{"formula": "TaNb₅C₃", "sg": "R3", "case": "neutral niobium vacancy defect (site 3 of 3), relative to the pure elements, supercell of 36 atoms", "xc": "r²SCAN", "defect formation energy [eV]": 5.2}
{"formula": "Ni₃Fe₃Cu₂", "sg": "Cmmm", "xc": "GGA-PBEsol", "energy of formation [eV/atom]": 0.0}
{"formula": "HfZr₂SnS₈", "sg": "P3m1", "case": "bromine dopant on a sulfur site (site 1 of 8), 1/24 substitution", "xc": "revTPSS", "remark": "doubtful: the moment doesn't fit the electron count, so bands are partly filled on this k-mesh", "calculated widest gap near the Fermi level [eV]": 0.651, "calculated gap between filled and empty levels [eV]": 0.000}
{"formula": "Sc₂BiSe", "sg": "R3̄m", "case": "(101̄0) slab, 6.9 Å slab", "xc": "r2SCAN+D3(BJ)", "density of states within about 0.2 eV of the Fermi level [states/eV per atom]": 0.693}
{"formula": "Bi₂Ge₃O₉", "sg": "P6₃/m", "case": "tungsten dopant on a bismuth site, 1/4 substitution", "xc": "HSE", "lattice constant a [Å]": 6.899, "lattice constant c [Å]": 10.04, "mean distance from the doped site to its 3 nearest neighbours [Å]": 1.996, "change in volume per atom [%]": -4.112}
{"formula": "Y₆As₅Bi", "sg": "C2/m", "case": "(010) slab, 6.2 Å slab", "xc": "GGA-PBEsol", "calculated band gap [eV]": 0.0}
{"formula": "MoPt₉In₂", "sg": "P4/mmm", "case": "neutral platinum vacancy defect (site 2 of 4), relative to the pure elements, supercell of 24 atoms", "xc": "BEEF-vdW", "remark": "doubtful: it includes the strain energy of another functional's geometry", "defect formation energy [eV]": 0.5}
{"formula": "ScAu₅", "sg": "P6̄2m", "case": "gallium dopant on a gold site (next to 10 Au and 2 Sc), 1/30 substitution", "xc": "r²SCAN", "lattice constant a [Å]": 5.028, "lattice constant c [Å]": 4.871, "mean distance from the doped site to its 12 nearest neighbours [Å]": 2.904, "change in volume per atom [%]": -0.274}